Computed values

[HSE06 hybrid DFT] In4ScAlN6 (No. 156): calculated Eg = 1.72 eV
[HSE06 hybrid DFT] boron arsenide (BAs) (No. 42), two-dimensional (2D) nanosheet, 3 layers: calculated Eg = 0.72 eV; vs expt.: bulk BAs (zincblende, F-43m): band gap 1.82 eV